Calculated properties

Formula & Case & Method & Remark & Result \\
\hline
cluster of 5 Pd atoms on Cu(100) & most favorable adsorption geometry found, cluster unreacted with the surface & r²SCAN+rVV10 & this method missed its lab check; a larger cell may hold a lower, longer shape; rests on an intact structure that is metastable against reacting with the surface & E$_{b}$ = [n E$_{adatom}$/slab − E$_{cluster}$/slab − (n − 1) E$_{slab}$]/n 0.27 eV; energy required to detach a single atom from the cluster onto the bare surface as an isolated adatom 0.36 eV; binding energy per atom relative to free atoms (positive = bound) 4.25 eV; ΔE of fission into supported clusters of size 3 and 2 0.50 eV \\
a 5-atom Ta cluster on bare β-Mo2N(001) & lowest form found, unreacted with the surface & RPBE & the same calculation in r2SCAN+rVV10 missed its lab check; rests on an intact structure that is metastable against reacting with the surface & E$_{b}$ = [n E$_{adatom}$/slab − E$_{cluster}$/slab − (n − 1) E$_{slab}$]/n 0.86 eV; energy required to detach a single atom from the cluster onto the bare surface as an isolated adatom 1.09 eV; E$_{f}$/atom, referenced to the bulk metal 1.22 eV; binding energy per atom relative to free atoms (positive = bound) 6.25 eV; ΔE of fission into supported clusters of size 3 and 2 2.15 eV \\
supported Rh_4 cluster on a single layer of WS$_{2}$ & most favorable adsorption geometry found, cluster unreacted with the surface & rev-vdW-DF2 & the same calculation in r2SCAN+rVV10 missed its lab check & E$_{b}$ = [n E$_{adatom}$/slab − E$_{cluster}$/slab − (n − 1) E$_{slab}$]/n 0.79 eV; energy required to detach a single atom from the cluster onto the bare surface as an isolated adatom 1.48 eV; E$_{f}$/atom, referenced to the bulk metal 2.33 eV; binding energy per atom relative to free atoms (positive = bound) 3.78 eV; ΔE of fission into supported clusters of size 2 and 2 1.68 eV \\
a 3-atom Al cluster on θ-TaN(0001), with a full layer of NH in the places of the next N & lowest form found, unreacted with the surface & r²SCAN+rVV10 & this method missed its lab check; the program warned about an electronic state; the slab's magnetism may be an artefact; an idealized termination & E$_{b}$ = [n E$_{adatom}$/slab − E$_{cluster}$/slab − (n − 1) E$_{slab}$]/n -0.61 eV; energy required to detach a single atom from the cluster onto the bare surface as an isolated adatom -1.13 eV; E$_{f}$/atom, referenced to the bulk metal 0.35 eV; binding energy per atom relative to free atoms (positive = bound) 3.39 eV \\